{"compound": "CoBa2SbO6", "space_group": "P-6m2", "system": "neutral V_O defect", "method": "r2SCAN+U", "change of the net moment by a vacancy [μB]": 2}
{"compound": "V2Sc2C3", "space_group": "C2/m", "system": "neutral v_C defect", "method": "r2SCAN", "change of the net moment by a vacancy [μB]": 0.00}
{"compound": "Pd2Fe", "space_group": "I4/mmm", "system": "neutral V_Fe defect", "method": "r2SCAN", "change of the net moment by a vacancy [μB]": -2.84}
{"compound": "LuGeSe3", "space_group": "R-3", "system": "neutral V_Se defect", "method": "HSE06+D3", "change of the net moment by a vacancy [μB]": 0.00}
{"compound": "In3Ga5O12", "space_group": "Ia-3d", "system": "neutral Ga vacancy", "method": "r2SCAN", "change of the net moment by a vacancy [μB]": 1}
{"compound": "BiScTe3", "space_group": "R3m", "system": "neutral Te vacancy", "method": "r2SCAN+rVV10", "change of the net moment by a vacancy [μB]": 0.00}
{"compound": "SrIn2Se4", "space_group": "Pnma", "system": "neutral In vacancy", "method": "r2SCAN+rVV10", "change of the net moment by a vacancy [μB]": 0.00}
{"compound": "Sc2CdSeS3", "space_group": "R-3m", "system": "neutral V_S defect", "method": "r2SCAN+rVV10", "change of the net moment by a vacancy [μB]": 0.00}